Hf₀.₅Zr₀.₅O₂:Y (Pca2₁, 6.25% cation-site substitution, 1.56% of O sites vacant for charge balance), (111) layer strained biaxially by -2%, random alloy modelled by a single Hf₁₅Zr₁₅Y₂O₆₃ SQS, no domain walls, long axis as 1 and polarization direction as 3, fluorite taken as the nonpolar reference by r2SCAN+rVV10 (remark: not checked against measurements) → piezoelectric constant e33 -1.82 C/m², piezoelectric constant e31 -0.84 C/m², piezoelectric constant e32 -1.68 C/m², piezoelectric constant e15 -0.08 C/m², piezoelectric constant e24 0.73 C/m²